DFT results

Q: What does r²SCAN give for an O atom (bonded to 1 In, 1 Ga and 2 Zn; 3.98 Å from the defect) at interstitial H (charge -1; as a hydroxyl; nearest metals Ga at 2.6 Å, Zn at 2.6 Å, Ga at 2.7 Å, Zn at 2.7 Å and In at 3.0 Å) in a-InGaZnO₄ model prepared by cooling at 270 K/ps (remark: such values missed their lab check; a learned potential made the glass; it may ionize in a larger cell; metals trap two of the electrons, and in HSE06 such forms are almost never as stable as charge +1; includes a lasting rearrangement of the glass)?
A: The ¹⁷O quadrupole coupling constant (C_Q) is -3.11 MHz and the asymmetry parameter η of the electric field gradient tensor is 0.67.

Q: What does LAK on r²SCAN geometries give for an O atom (bonded to 3 In and 2 Zn; 3.04 Å from the defect) at interstitial H (charge +1; as a hydroxyl; nearest metals In at 2.5 Å, In at 2.6 Å, In at 2.7 Å, In at 2.7 Å and In at 3.0 Å) in amorphous In-Ga-Zn oxide (In:Ga:Zn = 5:1:3) (remark: such values missed their lab check; a learned potential made the glass)?
A: The ¹⁷O quadrupole coupling constant (C_Q) is 1.37 MHz.